DFT results

Compound & Space group & Case & Theory & Remark & Result \\
\hline
AlMo$_{3}$ & #223 & free-standing 0.56 nm diameter [100] nanowire, 8 atoms per repeat, as Al2Mo6 & PBEsol on rescaled r2SCAN geometries & - & g(E$_{F}$), electronic density of states per atom at the Fermi level 0.706 states/(eV atom) \\
Al(CH$_{3}$)$_{3}$Cl_ads + WO$_{2}$Cl_ads → Al(CH$_{3}$)$_{2}$Cl_ads + WO$_{2}$(CH$_{3}$)Cl_ads over W(110) & - & - & rev-vdW-DF2 & this method missed its lab check; a bond is so stretched that an adsorbate may be little more than its pieces; only an estimate, as no saddle converged & barrier height from the separately adsorbed reactants 1.01 eV \\
β-Si$_{3}$N$_{4}$(0001) at 6.0 Si-H/nm² plus 6.0 NH/nm² & - & etch step (*N)2(*NH)SiH + HF(g) + HF(g) → (*N)2(*NH)SiF + HF(g) + H2(g) (HF replacing H, with a second HF as the proton's relay), 1.50 nm² cell & transition-state theory on rev-vdW-DF2//r2SCAN+rVV10 & r2SCAN+rVV10 missed its lab check on barriers & log10(k/s⁻¹) for barrier crossing from the adsorbed state at 25 °C -13.3; log10(k/s⁻¹) for barrier crossing from the adsorbed state at 250 °C -2.5; log10(k/s⁻¹) for barrier crossing from the adsorbed state at 600 °C 3.3 \\
the gas-phase protolysis SiH3N(CH3)2 + CH3SH → SiH3SCH3 + HN(CH3)2 & - & - & r2SCAN-D4//ωB97X-D3(BJ) & - & enthalpy of reaction at 298 K -7.8 kJ/mol \\